Simulation summary

At the DFT (r2SCAN) level, a substitutional Cl impurity at the B site in tetragonal Cr$_{2}$B (Cl doping level: 25%) shows a DOS within ~0.4 eV of E$_{F}$ of 0.841 states/eV per atom.
According to DFT (r2SCAN), Hf4SnSe8Te2 (P3m1) has a DOS within ~0.4 eV of E$_{F}$ of 0.120 states/eV per atom.